Formula  Space group  System  Functional  Remark  Result
a-Si₃N₄ with 4.3 NH₂/nm² and 4.3 NH/nm²  -  HfCl4 adsorbed on a full inhibitor layer of benzenethiol (bound by PhSH + NH2* → C6H5S* + NH3; 3.4 per nm²), 10 Pa gas pressure, 1.16 nm² cell  transition-state theory on rev-vdW-DF2//r²SCAN+rVV10  not checked against measurements; one patch of a glass that a learned potential made; the slab has a lower form; with estimated vibrations  log10 of the fractional coverage of physisorbed or chemisorbed intact molecules in equilibrium with the gas at 250 °C, not counting reactions -9.6
gaseous HfF4⁻  -  doublet, anion of: hafnium tetrafluoride  ωB97X-D3(BJ)  -  distance from the hafnium centre to a ligand fluorine atom 1.982 Å; minimum bond angle θ(F–Hf–F) 93 °; maximum F-Hf-F angle 152 °
single Si atom adsorbed on the pristine β-Mo₂N(001) surface  -  -  r²SCAN+rVV10  this method missed its lab check on barriers; the slab's magnetism may be an artefact  minimum activation energy for surface diffusion by hopping 1.579 eV
4H-SiC  P63mc  Cu on Si's site, 4H polytype, hexagonal (h) Si site, neutral, 3 unpaired electrons, averaged over directions  r²SCAN + T-matrix and Boltzmann transport  this method missed its lab check; leaves out scattering by the defect's spin or reorientation  defect density threshold for 10% suppression of κph at T = 300 K 3.1e+18 cm^-3; defect density threshold for 50% suppression of κph at T = 300 K 7.6e+19 cm^-3